Calculated properties

* tetragonal CaTi$_{4}$O$_{9}$ (calcium titanium oxide) [P4/n]: r2SCAN+rVV10 bulk modulus 42 GPa
* Ca3Ga3Al [C2/m]: r²SCAN density 3.49 g/cm³, energy above competing phases 4 meV/atom, cohesive energy 3.14 eV/atom, states at Fermi level 0.50 per eV per atom
* tetragonal Ag-Ga compound Ag$_{4}$Ga [I4/m]: anisotropic Eliashberg theory in r2SCAN superconducting temperature by anisotropic Eliashberg theory in r2SCAN, with any correction for spin-orbit coupling 0.3 K
* Y5SnTe4 [I4/m]: r2SCAN+rVV10 density 6.10 g/cm³, energy above competing phases 4 meV/atom, cohesive energy 5.00 eV/atom, states at Fermi level 0.44 per eV per atom
* monoclinic LaNb$_{7}$O$_{12}$ (lanthanum niobium oxide) [P2$_{1}$/c]: r²SCAN electronic permittivity by r2SCAN 9.78
* tetragonal Zr-Fe-Pt compound Zr$_{4}$FePt [I422], (111)-oriented surface: r²SCAN work function 3.6 eV
* rhombohedral Zr$_{5}$Ga$_{2}$C$_{3}$ (zirconium gallium carbide) [R$\bar{3}$m], element: Ga: PBEsol, harmonic root-mean-square displacement of Ga along one axis at 298 K by PBEsol 0.122 Å
* orthorhombic LaZrSbO$_{6}$ [Pna2$_{1}$]: r2SCANh electronic permittivity 4.01, lowest optical vibration at Γ 71 cm⁻¹, highest vibration at Γ, with the longitudinal shift 815 cm⁻¹
* Li11ZrSb5 [Cm]: r²SCAN (remark: without LO-TO splitting) top optical phonon 412 cm⁻¹
* orthorhombic BaY$_{2}$ZnO$_{5}$ (barium yttrium zinc oxide) [Pnma], (011)-oriented surface: r2SCAN+rVV10 surface energy 1.3 J/m²
* monoclinic Ba$_{2}$GeTe$_{2}$Se$_{2}$ [P2$_{1}$/m]: r2SCAN with independent particles and HSE06's gap, where absorption reaches 1 per μm (remark: 0.52 eV above the gap) photon energy at which absorption reaches 1 per μm 2.06 eV
* orthorhombic RbF$_{3}$ (rubidium fluoride) [P2$_{1}$2$_{1}$2$_{1}$], start: r²SCAN: GW (G₀W₀@r2SCAN) calculated band gap 7.0 eV
* tetragonal Nb$_{2}$RuB$_{2}$ (niobium ruthenium boride) [P4/mnc]: r²SCAN shear modulus 161 GPa, Young's modulus 406 GPa
* MgCdSn2As4 [I-4]: an optimally tuned hybrid (PBE-based, with a spin-orbit correction) calculated excess of the least direct gap over the band gap, by the optimally tuned hybrid 0.00 eV
* Bi4O4Se3 [Amm2]: r²SCAN net moment 0.0 μB per atom
* monoclinic CaLaFeTaO$_{6}$ [Pc]: r²SCAN free path beyond which half of the heat is carried at 300 K by the Boltzmann equation in r2SCAN 30.5 nm, share of the heat-carrying phonons' scattering that is by four-phonon collisions at 300 K by the Boltzmann equation in r2SCAN 5.0 %
* rhombohedral FeCo$_{3}$Ge (iron cobalt germanide) [R$\bar{3}$m]: r²SCAN volume 11 Å³ per atom
* tetragonal HfNbN (hafnium niobium nitride) [P4/nmm]: r²SCAN volume 14 Å³ per atom
* Ag3In2 [P-3m1]: r²SCAN energy of formation 0.0 eV per atom
* tetragonal CaSmAlO$_{4}$ (calcium samarium aluminum oxide) [I4mm]: r²SCAN energy of formation -3.5 eV per atom
* forsterite (Mg2SiO4) [Pnma]: AMSET (on r2SCAN's bands) mobility of electrons in the photodiode 122.4 cm²/(V s), mobility of holes in the photodiode 8.6 cm²/(V s)
* tetragonal ordered BeTe$_{0.5}$Se$_{0.5}$ [I$\bar{4}$2d]: r2SCAN+rVV10 bulk modulus 70 GPa
* monoclinic Tl$_{2}$Sn$_{2}$S$_{5}$ (thallium tin sulfide) [C2/c]: DD-r2SCANH with spin-orbit coupling calculated band gap 2.4 eV [measured: band gap = 1.17 eV]
* CsFeSiO4 [Pna21]: r²SCAN energy of formation -2.4 eV per atom
* cubic Pr$_{4}$AsS$_{3}$ [Pm$\bar{3}$m]: r²SCAN density 5.99 g/cm³, energy above competing phases 2 meV/atom, states at Fermi level 0.40 per eV per atom
* Mg2GeS4 [Pnma]: HSE calculated least direct gap 3.60 eV
* Lu2ZrO5 [P-1]: r²SCAN net moment 0.0 μB per atom
* tetragonal ordered Cd$_{0.5}$Zn$_{0.5}$Se [P$\bar{4}$m2]: r²SCAN shear modulus 21 GPa, Young's modulus 56 GPa
* spinel ZnIn2O4 [Fd-3m]: r2SCAN's bands fitted to HSE06's (with spin-orbit coupling) band gap of the bands used, in HSE06 with spin-orbit coupling 2.95 eV
* monoclinic MgZn$_{2}$Se$_{3}$ (magnesium zinc selenide) [Cc], share: 32: HSE06 with 32% exact exchange band gap by HSE06 with 32% exact exchange 3.10 eV
* tetragonal Pr$_{4}$SiTe$_{3}$ [I4/mmm]: r2SCAN+rVV10 density 6.36 g/cm³, energy above competing phases 31 meV/atom, states at Fermi level 0.38 per eV per atom
* anti-CdI2-type dititanium oxide: linear response in PBEsol electron-phonon coupling λ 0.27